MACE-MPA-0 (machine-learned potential) gives ScHf2Cr9 in R-3m a C44 of 64.42 GPa, a νH of 0.337, an aggregate compressional wave velocity VP of 5.907 km s⁻¹, a S-wave velocity of the polycrystalline material of 2.928 km s⁻¹ and a θD from the mean sound velocity of 401.7 K.

optB88-vdW gives carbon tetrabromide in Cmc21 a hole effective mass (harmonic mean over directions) of 1.176 m_0.

DD-RSH-CAM predicts that C10H14O4Pt in P-1 (at 1.5 GPa) has a theoretical VBM–CBM gap of 5.15 eV.

DFT-HSE06 gives H4CrO2I2 in Pmna (at 2.5 GPa) a highest spin moment of any atom of 3.692 μ_B and a median photon energy of the optical transitions of 9.271 eV.

DFT-PBEsol predicts that Ru2Ir9Co in P4/mmm (-1.2% biaxial strain in the (001) plane) (remark: doubtful) has a highest spin moment of any atom of 0.556 μ_B.

DFT-HSE06 predicts that Bi2YInO6 in Pc has a theoretical direct gap Eg,dir of 4.362 eV.

DFT-PBEsol predicts that WGaP in C2 (+4.5% biaxial strain in the (001) plane) (remark: doubtful: it relaxed to a cell whose proportions differ from the given one's by over 8%) has an average volume per atom of 14.7 Å^3/atom.

DFT-PBEsol predicts that Sr3IrO6 in Fm-3m (on the lattice of Ba3IrO6) has a DOS within ~0.2 eV of EF of 0.365 states/eV per atom, a spin polarization near EF of 26.51 % and a highest spin moment of any atom of 1.386 μ_B.

PET-OMat-S (machine-learned potential) gives Ag4InSn2Sb in Pmm2 (remark: doubtful: it relaxed to a cell whose proportions differ from the given one's by over 8%) an average volume per atom of 22.6 Å^3/atom.

DFT-HSE06 gives Na2TlCl5 in I4mm a theoretical direct gap Eg,dir of 3.646 eV and a median photon energy of the optical transitions of 10.12 eV.

DFT-r2SCAN predicts that Al2TaPO8 in Cmmm (at 6 GPa) has a hole effective mass (harmonic mean over directions) of 1.797 m_0.

BEEF-vdW predicts that FeOBr in P2/c has a total magnetic moment per atom of 0.00 Bohr magnetons per atom.

DFT-r2SCAN gives Na2NiO2 in Immm (-0.5% biaxial strain in the (100) plane) a distance from Na to its farthest first-shell neighbor of 2.295 Å and a strain perpendicular to the (100) plane of 0.131 %.

DFT-PBEsol predicts that BeAl2SiN4 in I-42m (remark: without LO-TO splitting) has a maximum zone-center phonon frequency (no LO-TO splitting) of 802 1/cm.

MS0 gives CuAlSTe in P1 an electron band mass of 0.26 m_0.

HSE06+BSE predicts that chromium sulfide chloride in P3m1 (at 6 GPa) has a lowest direct exciton binding energy of 0.781 eV and a spectral position of the lowest-energy bright exciton of 2.486 eV.